DFT (PBEsol) gives In2Sc5N7 [C2/m] (C2/m ordered phase, 33% dissimilar pairs) a mean atomic volume of 11.6 Å³ per atom.
PET-OMAD-S (machine-learned potential) predicts that CdAg7 [Fmmm] has a mean atomic volume of 17.0 Å³ per atom.
DFT (r2SCAN) gives BiTeSe3 [P21/m] (at 2 GPa) a mean atomic volume of 29.9 Å³ per atom.
DFT (PBEsol) gives C6H28N6S6Sn2 [P-1] a lattice parameter a of 8.864 Å, a cell length b of 10.63 Å, a lattice constant c of 12.10 Å, a density of 1.942 g/cm^3 and an avg. NN distance r_NN of 1.279 Å.
DFT (PBEsol) gives BiInLi2Br6 [R-3] a polycrystalline transverse sound velocity of 1.348 km/s and a Debye characteristic temperature from elastic data of 141.0 K.
PBEsol+D3 predicts that SnAu2Sb [P4/mmm] (+1.6% [110] uniaxial strain) has an electronic density of states near the Fermi level (within about 0.2 eV) of 0.456 states/eV per atom and a mean Fermi speed of 11.12 10⁵ m/s.
TM gives W2V2STe7 [P3m1] (+2% biaxial strain in the (0001) plane) an electronic density of states near the Fermi level (within about 0.4 eV) of 0.293 states/eV per atom, a spin polarisation near the Fermi level of -10.86 % and a maximum site-projected spin moment of 0.996 Bohr magnetons.
PBEsol+SOC gives infinite-layer CuSrO2 [P4/mmm] an electronic density of states near the Fermi level (within about 0.2 eV) of 0.183 states/eV per atom.
DFT (PBEsol) predicts that Ga2In2Au7 [C2/m] ((001) plane strained biaxially by -1%) has a lattice parameter a of 11.91 Å, a cell length b of 8.774 Å, a lattice constant c of 4.292 Å, a density of 13.67 g/cm^3, an avg. NN distance r_NN of 2.624 Å and a shortest center-to-vertex distance in the Ga coordination polyhedron of 2.557 Å.
WC predicts that potassium tetrachloroplumbate(II) [C2/m] has a theoretical lowest direct bandgap of 3.379 eV.
hybrid DFT (HSE06) gives RbLiIrCl6 [P-31c] a magnetization M of 0.11 μB per atom.
r²SCAN+D3(BJ) gives COSe [R3m] (cell parameters taken from COS) a G_Hill of 6.82 GPa, a Hill-averaged Young's modulus of 17.44 GPa, a c11 of 18.95 GPa, a c12 of 8.12 GPa and a c13 of 3.65 GPa.
SevenNet-0 (machine-learned potential) gives Al2CrNb3C2 [P3m1] a B_0 of 172 GPa.
MACE-MPA-0 (machine-learned potential) gives Pb2La4O [I4/mmm] a mean atomic volume of 30.3 Å³ per atom.
r²SCAN+D3(BJ) gives ZrTi2S2Se4 [P3m1] a ΔE_f of -1.32 eV/atom.
DFT (r2SCAN) predicts that Al4Ni3Ru2Ti [P4mm] has a mean atomic volume of 12.7 Å³ per atom.
DFT (r2SCAN) predicts that ordered Al0.8Ga0.2N [I-4] has a hole eff. mass (directional harmonic avg.) of 0.645 m_0, a G_Hill of 128.0 GPa, a Hill-averaged Young's modulus of 318.9 GPa, a c11 of 346.7 GPa and a c12 of 118.3 GPa.
r²SCAN+D3(BJ) gives BiSnAu2 [P-6m2] (P-6m2 ordered phase, 50% dissimilar pairs) (remark: doubtful: it includes the strain energy of another functional's geometry) a ΔE_f of -0.06 eV/atom.
DFT (PBEsol) predicts that FeCeSi [P4/nmm] has a theoretical electronic band gap of 0.00 eV.
PET-OMat-S+D3(BJ) (machine-learned potential) gives gold(III) chloride [P2_1/c] (at 8 GPa) a mean atomic volume of 20.0 Å³ per atom.
DFT (r2SCAN) gives rhombohedral BiAlO3 [R3c] (+2% biaxial strain in the (10-10) plane, other dimensions held) (remark: doubtful) a hole eff. mass (directional harmonic avg.) of 9.271 m_0.
GW (G0W0 from HSE06) gives Hf2Ni2AlAs [I-42d] (-1% uniaxial strain along [001]) a theoretical electronic band gap of 1.08 eV.
r²SCAN+D3(BJ) gives V5Se2 [I4/mmm] a ΔE_f of -0.44 eV/atom.
rMS-RPBEl predicts that cadmium pyroniobate [C2/m] (remark: doubtful: it includes the strain energy of another functional's geometry) has a ΔE_f of -1.99 eV/atom.